DFT results

K2DyBiTe4 [P2/m] was studied in r2SCAN+rVV10 (remark: 4f levels left out), where its convex hull distance ΔE_hull equals 4 meV/atom, its theoretical density equals 5.59 g/cm3 and its formation energy E_f calculated with spin–orbit coupling (SOC) equals -1.152 eV atom⁻¹.